First-principles data

formula; symmetry; case; theory; remark; surface energy γ [J m-2]
(001)-oriented Ca2PtAs2 surface; C2/m, monoclinic; film thickness 9.6 Å; hybrid DFT (HSE06); doubtful: it includes the strain energy of another functional's geometry; 0.6
Cs2Al2P2S; C2/m; (010) surface, 4.0 Å film; DFT (LDA); doubtful: it includes the strain energy of another functional's geometry; 0.5
V4AuAlC2; P-6m2; (11-20) surface, 7.2 Å film; hybrid DFT (HSE06); doubtful: it includes the strain energy of another functional's geometry; 2.8
(10-10)-oriented Y4PdZn2Al surface; R-3m, rhombohedral; film thickness 4.3 Å; r2SCAN+SOC; doubtful: it includes the strain energy of another functional's geometry; 1.3
(001)-oriented CaNbO3 surface; Pnma, orthorhombic; film thickness 8.2 Å; DFT (PBEsol); -; 1.3
Mg2TaN3; Cmc21; (100) surface, 5.1 Å film; optB86b-vdW; doubtful: it includes the strain energy of another functional's geometry; 1.5
(010)-oriented Au2Cu surface; Pnma, orthorhombic; film thickness 8.0 Å; DFT (r2SCAN); doubtful: it includes the strain energy of another functional's geometry; 1.2
(100)-oriented CaPtPdGa2 surface; P4/nmm, tetragonal; film thickness 4.1 Å; DFT (PBEsol); -; 1.1
Ti3VC2Sb2; P3m1; (11-20) surface, 8.0 Å film; r2SCAN+SOC; doubtful: it includes the strain energy of another functional's geometry; 1.7
(11-20)-oriented LiBaP surface; P63/mmc, hexagonal; film thickness 4.5 Å; DFT (r2SCAN); -; 0.6
(100)-oriented TaRu2Ge surface; I4/mmm, tetragonal; film thickness 8.3 Å; hybrid DFT (HSE06); doubtful: it includes the strain energy of another functional's geometry; 2.6
(100)-oriented GaAlNAs surface; Pmn21, orthorhombic; film thickness 3.5 Å; mBEEF; doubtful: it includes the strain energy of another functional's geometry; 0.5